We ran PET-OMat-S (machine-learned potential) on trigonal intermetallic Ti₃Ru₄Ni₂Al₃ (space group P3m1) and found that its bulk modulus K is 193 GPa.
We ran PET-OMat-S (machine-learned potential) on Ba5Mg (space group C2/m) and found that its bulk modulus K is 9 GPa.
When GdPdSn (space group P-62m) (on the lattice of GdPdAl) is calculated with DFT-r2SCAN, the bulk modulus K is 148 GPa.
When tetragonal intermetallic MgZrRuRh (space group P4̄2m) is calculated with PET-MAD-S 1.6 (machine-learned potential), the bulk modulus K is 143 GPa.
When trigonal intermetallic AgCu₅ (space group P3̄m1) is calculated with EAM (force field), the bulk modulus K is 116 GPa.
When tetragonal tantalum germanide (Ta₃Ge) (space group I4̄) is calculated with PET-MAD-S 1.6 (machine-learned potential), the bulk modulus K is 180 GPa.
When trigonal hafnium molybdenum chromium nitride (HfMo₂CrN₄) (space group P3m1) is calculated with MACE-MPA-0 (machine-learned potential), the bulk modulus K is 303 GPa.
When tetragonal intermetallic NbRu₈ (space group I4/mmm) is calculated with PET-OMat-S (machine-learned potential), the bulk modulus K is 269 GPa.
When tetragonal neptunium ruthenium silicide (NpRu₂Si₂) (space group I4/mmm) is calculated with MACE-MPA-0 (machine-learned potential), the bulk modulus K is 140 GPa.
When orthorhombic CrY₂TeO₈ (space group Cmmm) is calculated with PET-OMat-S (machine-learned potential), the bulk modulus K is 148 GPa.
When hexagonal chromium aluminum nitride (Cr₃AlN₂) (space group P6₃/mmc) (on the lattice of Ti3AlN2) is calculated with DFT-r2SCAN, the bulk modulus K is 82 GPa.
When rhombohedral magnesium mercury selenide (Mg₃Hg₄Se₇) (space group R3m) is calculated with PET-MAD-S 1.6 (machine-learned potential), the bulk modulus K is 47 GPa.
In experiments on Pt (Fm-3m), the bulk modulus is 280 GPa. We ran CHGNet 0.3.0 (machine-learned potential) on hexagonal close-packed Pt and found that its bulk modulus K is 225 GPa.
When HfTi2Ni4Sb4 (space group Ama2) is calculated with PET-OMat-S (machine-learned potential), the bulk modulus K is 106 GPa.
When Sc2AuAg (space group Pmma) is calculated with PET-OMAD-S (machine-learned potential), the bulk modulus K is 86 GPa.
When tetragonal gold germanide (Au₃Ge) (space group I4/mmm) is calculated with DFT-PBEsol, the bulk modulus K is 142 GPa.